Simulation summary

compound, space group, case, method, remark, result
trigonal Nb2Mo2SSe7, P3m1, "neutral molybdenum-on-selenium antisite defect (site 1 of 7), 36 atoms per supercell", rev-vdW-DF2, -, electronic DOS in a window of about ±0.4 eV centered on the Fermi energy 0.527 states/eV per atom
cubic TaMnIrAl, F-43m, "(110) surface, 4.3 Å thick layer", DFT-LDA, doubtful, average nearest-neighbor distance 2.431 angstrom; z_max − z_min of the slab's atomic positions 2.324 angstrom; minimum interatomic distance 2.341 angstrom
tetragonal lithium cobalt oxide, P4/mmm, "fluorine atom occupying an oxygen lattice site (next to 2 Co and 4 Li), with 25% fluorine", optB88-vdW, -, electronic DOS in a window of about ±0.4 eV centered on the Fermi energy 0.820 states/eV per atom; electron spin polarization in an energy window around EF -50.91 %; total spin magnetic moment of the cell 4.516 Bohr magnetons; maximum atom-resolved spin moment 1.942 Bohr magnetons
Hf3Nb2Al3, P63/mcm, -, DFT (PBE), -, electronic DOS in a window of about ±0.4 eV centered on the Fermi energy 0.704 states/eV per atom